{"compound": "BiInSn₂Br₈", "space_group": "P1̄", "method": "r2SCAN+rVV10", "Vzz at the Bi nucleus [×10²¹ V/m²]": -6.92, "asymmetry parameter η of the Bi EFG tensor": 0.21, "abs(CQ) for Bi [MHz]": 70.6, "highest nuclear quadrupole resonance frequency of bismuth [MHz]": 11.7, "Vzz at the In nucleus [×10²¹ V/m²]": -3.04, "asymmetry parameter η of the In EFG tensor": 0.29}
{"compound": "V2Ni9Sb", "space_group": "P4/mmm", "method": "r²SCAN", "Vzz at the V nucleus [×10²¹ V/m²]": 0.58, "asymmetry parameter η of the V EFG tensor": 0.00, "abs(CQ) for V [MHz]": 0.725, "highest nuclear quadrupole resonance frequency of vanadium [MHz]": 0.155, "Vzz at the Sb nucleus [×10²¹ V/m²]": 4.28, "asymmetry parameter η of the Sb EFG tensor": 0.00}
{"compound": "SrPdCuGa", "space_group": "R3m", "method": "r²SCAN", "Vzz at the Ga nucleus [×10²¹ V/m²]": 11.8, "asymmetry parameter η of the Ga EFG tensor": 0.00, "abs(CQ) for Ga [MHz]": 48.7, "highest nuclear quadrupole resonance frequency of gallium [MHz]": 24.3}
{"compound": "NiP2S6", "space_group": "C2", "method": "r2SCAN+rVV10", "Vzz at the Ni nucleus [×10²¹ V/m²]": 2.91, "asymmetry parameter η of the Ni EFG tensor": 0.08, "abs(CQ) for Ni [MHz]": 11.4, "highest nuclear quadrupole resonance frequency of nickel [MHz]": 5.71, "Vzz at the P nucleus [×10²¹ V/m²]": -1.28, "asymmetry parameter η of the P EFG tensor": 0.18}
{"compound": "RbU₂O₆", "space_group": "Imma", "method": "r2SCAN+U", "Vzz at the Rb nucleus [×10²¹ V/m²]": 0.92, "asymmetry parameter η of the Rb EFG tensor": 0.68, "abs(CQ) for Rb [MHz]": 2.97, "highest nuclear quadrupole resonance frequency of rubidium [MHz]": 1.60}
{"compound": "InTiPSe₅", "space_group": "C2/m", "method": "r2SCAN+rVV10", "Vzz at the In nucleus [×10²¹ V/m²]": -4.14, "asymmetry parameter η of the In EFG tensor": 0.82, "abs(CQ) for In [MHz]": 77.3, "highest nuclear quadrupole resonance frequency of indium [MHz]": 12.1, "Vzz at the Ti nucleus [×10²¹ V/m²]": -1.86, "asymmetry parameter η of the Ti EFG tensor": 0.04}
{"compound": "Ca2LaZn", "space_group": "I4/mmm", "method": "r²SCAN", "Vzz at the La nucleus [×10²¹ V/m²]": 2.19, "asymmetry parameter η of the La EFG tensor": 0.00, "abs(CQ) for La [MHz]": 10.9, "highest nuclear quadrupole resonance frequency of lanthanum [MHz]": 2.34, "Vzz at the Zn nucleus [×10²¹ V/m²]": 0.70, "asymmetry parameter η of the Zn EFG tensor": 0.00}
{"compound": "TlBBr3", "space_group": "P21/c", "method": "r2SCAN+rVV10", "Vzz at the Tl nucleus [×10²¹ V/m²]": 4.48, "asymmetry parameter η of the Tl EFG tensor": 0.57, "Vzz at the B nucleus [×10²¹ V/m²]": -2.34, "asymmetry parameter η of the B EFG tensor": 0.02, "abs(CQ) for B [MHz]": 2.30, "highest nuclear quadrupole resonance frequency of boron [MHz]": 1.15}
{"compound": "Ni3RuGe2", "space_group": "Pmc21", "method": "r²SCAN", "Vzz at the Ru nucleus [×10²¹ V/m²]": -1.98, "asymmetry parameter η of the Ru EFG tensor": 0.93, "abs(CQ) for Ru [MHz]": 22.0, "highest nuclear quadrupole resonance frequency of ruthenium [MHz]": 5.88}
{"compound": "CsNaTiSe₃", "space_group": "Cmcm", "method": "r2SCAN+rVV10", "Vzz at the Cs nucleus [×10²¹ V/m²]": 7.31, "asymmetry parameter η of the Cs EFG tensor": 0.48, "abs(CQ) for Cs [MHz]": 0.607, "highest nuclear quadrupole resonance frequency of cesium [MHz]": 0.127, "Vzz at the Na nucleus [×10²¹ V/m²]": 0.36, "asymmetry parameter η of the Na EFG tensor": 0.69}
{"compound": "Y₈C₃S", "space_group": "R3̄m", "method": "r2SCAN+rVV10", "Vzz at the C nucleus [×10²¹ V/m²]": 0.42, "asymmetry parameter η of the C EFG tensor": 0.70, "Vzz at the S nucleus [×10²¹ V/m²]": 2.03, "asymmetry parameter η of the S EFG tensor": 0.00, "abs(CQ) for S [MHz]": 3.41, "highest nuclear quadrupole resonance frequency of sulfur [MHz]": 1.71}
{"compound": "Sc₄GaCBi", "space_group": "Cmcm", "method": "r²SCAN", "Vzz at the Ga nucleus [×10²¹ V/m²]": -2.32, "asymmetry parameter η of the Ga EFG tensor": 0.13, "abs(CQ) for Ga [MHz]": 9.61, "highest nuclear quadrupole resonance frequency of gallium [MHz]": 4.82, "Vzz at the C nucleus [×10²¹ V/m²]": 0.73, "asymmetry parameter η of the C EFG tensor": 0.15}